r²SCAN run on diamond cubic Si (Fd-3m), neutral Si vacancy, 32-atom cell, from the pure elements (remark: doubtful: it includes the strain energy of another functional's geometry) finished: formation energy E_f = 4.1 eV [expt.: Si (Fd-3m): vacancy formation energy = 3.6 eV (error 0.5 eV)]